Computed values

Compound  Case  Theory  Remark  Ground-state partial charge on C from Bader analysis [e]  QTAIM charge of C in the presence of the core hole, including the hole's charge [e]  Increase in the adsorbate's Bader electron population with the core hole (an overestimate of the charge transfer)  Initial-state ΔBE(C 1s) range across like atoms (max − min) [eV]
α-cristobalite SiO2(101) with 4.9 single silanols per nm²  C atom (in C8H21HfN2O2; bonded to 2 H, O and C; one of 2 alike) of the adsorbed product of the step O-Hf(NEtMe)3* + glycol → O-Hf(NEtMe)2(OCH2CH2OH)* + HNEtMe (earlier: Hf(NEtMe)4 binds at O-H and loses NEtMe as HNEtMe), coverage 0.61 per nm²  r2SCAN on r2SCAN+rVV10 geometries  the product may have lower forms  0.61  -0.54  0.11  0.10